Computed values

Within r2SCAN+rVV10, wurtzite AgI, 180° domain wall, (31-40) wall plane (an IDB* with a kink every 3½ cells, whose step moves those kinks) (remark: not checked against measurements) is found to have a ΔP across the domain wall of 43.6 μC/cm².
Within scalar-relativistic r2SCAN, the isolated neutral Li–Si diatomic system (lowest electronic state found, the interaction energy over the bare nuclei's repulsion) (remark: not checked against measurements) is found to have a screening function of the repulsive pair potential at 2 Å of -0.00504.